Calculated properties

Formula; Space group; Case; Method; Remark; Result
C12H12Br2CdN2O2; P-1; holes; HSE06 + SOC; The holes are so heavy that they may hop rather than move in bands, which the calculation assumes; "maximum power factor per unit relaxation time (PF/τ) at room temperature 7.2 ×10¹⁰ W/(m K² s); maximum power factor per unit relaxation time (PF/τ) at 600 K 13 ×10¹⁰ W/(m K² s); maximum power factor per unit relaxation time (PF/τ) at 900 K 15 ×10¹⁰ W/(m K² s)"
CuGe2P3; Cc, monoclinic; -; HSE06 + SOC; -; "undoped thermopower at room temperature with ∇T along the direction of best electrical conduction 333 μV/K; undoped thermopower at 600 K with ∇T along the direction of best electrical conduction 119 μV/K; undoped thermopower at 900 K with ∇T along the direction of best electrical conduction 45 μV/K; undoped Seebeck coefficient along the second-best conducting direction at room temperature -741 μV/K; undoped Seebeck coefficient along the second-best conducting direction at 600 K -306 μV/K; undoped Seebeck coefficient along the second-best conducting direction at 900 K -160 μV/K"